Crystal	Space group	Theory	Result
monoclinic C10H10AuN2O2S8	P21/c	r²SCAN+rVV10	electrons per atom (filled shells, N 2p) 3.0; band centre from the Fermi level (filled shells, N 2p) -7.19 eV; electrons per atom (filled shells, H 1s) 0.6; band centre from the Fermi level (filled shells, H 1s) -6.16 eV; electrons per atom (filled shells, Au 5d) 9.1; band centre from the Fermi level (filled shells, Au 5d) -5.49 eV
ScFeCoSi2	I-4m2	DFT-r2SCAN	interband ε2 (3 eV) 14; interband ε2 (5 eV) 7.5